Calculated properties

Calculations on HfZrSSe2Te (space group P1) with HSE06+D3(BJ) yield a mixing energy relative to Zr2SSe2Te and Hf2SSe2Te in the Pm structure of 0.353 meV atom⁻¹.